* Cs2Ta2Te3Se3 (C2): r2SCAN+rVV10 ΔE$_f$ -0.95 eV/atom
* orthorhombic Al$_2$VO$_4$(011) (Imma): r²SCAN surface energy 1.85 J/m^2
* triclinic Ra$_2$Zr$_6$N$_9$ (P$\bar{1}$): r²SCAN calculated VBM–CBM gap 0.00 eV
* rhombohedral ordered Ba$_{0.2}$Ca$_{0.8}$Te (R$\bar{3}$m): r2SCAN+rVV10 atomic volume 34.0 Å³ per atom
* cubic BaSrGaTaO$_6$(110) (F$\bar{4}$3m): r²SCAN surface energy 1.32 J/m^2
* rhombohedral Au$_2$TeBr$_6$ (R$\bar{3}$): r2SCAN+rVV10 modulus of rigidity (G) 5 GPa, Young modulus 13 GPa
* hexagonal Pd$_6$Si$_2$As (P$\bar{6}$2m): r²SCAN ΔE$_f$ -0.56 eV/atom
* rhombohedral BiSc$_3$(BO$_3$)$_4$ (R3): r²SCAN ρ$_{calc}$ 4.37 g cm⁻³, decomposition energy (negative if stable) 0 meV per atom, E$_{coh}$ 6.61 eV/atom
* DyAl2Si2 (P-3m1): r2SCAN+rVV10 (remark: 4f moments left out) net spin moment 0.00 μ_B/atom
* rhombohedral Sr$_2$NF (R$\bar{3}$m): r²SCAN net spin moment 0.00 μ_B/atom
* cubic LaCu$_3$O$_4$ (Pm$\bar{3}$n): GGA-PBEsol atomic volume 11.6 Å³ per atom
* triclinic Mo2O36RuSc17Ta (P1): r²SCAN (remark: the magnetic order is undecided) maximum on-site magnetic moment 1.16 Bohr magnetons, μ$_{0M}$ 0.04 T
* rhombohedral Mg$_3$Se$_2$I$_2$ (R$\bar{3}$m): r²SCAN modulus of rigidity (G) 14 GPa, Young modulus 34 GPa
* tetragonal Ag$_2$MgGeS$_4$ (I$\bar{4}$2m): r²SCAN net spin moment 0.00 μ_B/atom
* orthorhombic Sr$_4$HfTi$_2$O$_{10}$(010) (Cmcm): the study of adsorption in HSE06 (starting from r2SCAN's structures) CO adsorption energy (HSE06) -0.80 eV
* monoclinic PbLu$_6$Bi$_9$Te$_{24}$ (Cm): r2SCAN+rVV10 ΔE$_f$ -0.72 eV/atom
* hexagonal C8CsP4S8Ta16 (P-6m2): r²SCAN net spin moment 0.00 μ_B/atom
* rhombohedral BaTiN2 (R3, No. 146): r²SCAN ρ$_{calc}$ 4.53 g cm⁻³, decomposition energy (negative if stable) 178 meV per atom, E$_{coh}$ 5.42 eV/atom
* rhombohedral Cd(NH$_3$)F$_2$ (R3m): HSE06 calculated VBM–CBM gap 4.79 eV
* monoclinic K$_2$CaSnO$_4$(10$\bar{1}$) (P2/c): r²SCAN (remark: on (10−1), next to Ca, K and O) H$_2$ dissociation barrier relative to the adsorbed molecule at the r2SCAN level 0.34 eV, r²SCAN barrier height E$_b$ for dissociative chemisorption of gaseous H$_2$ 0.24 eV, dissociative chemisorption energy of H$_2$ with fragments on neighbouring sites at the r²SCAN level 0.22 eV, E$_{TS}$ for H$_2$ dissociation in r2SCAN 0.24 eV
* triclinic CsSnTe$_2$ (P$\bar{1}$): r2SCAN+rVV10 bulk modulus B$_0$ 12 GPa
* tetragonal BiHf$_3$Si$_3$BO$_{16}$(210) (P$\bar{4}$m2): r2SCAN+rVV10 (remark: may be polar) surface energy 1.56 J/m^2
* orthorhombic Zn$_3$BeS$_4$ (Pmn2$_1$): r2SCAN+rVV10 ρ$_{calc}$ 3.85 g cm⁻³, decomposition energy (negative if stable) 11 meV per atom, E$_{coh}$ 3.68 eV/atom
* orthorhombic Zn$_5$OS$_4$ (Cmc2$_1$): r²SCAN modulus of rigidity (G) 35 GPa, Young modulus 93 GPa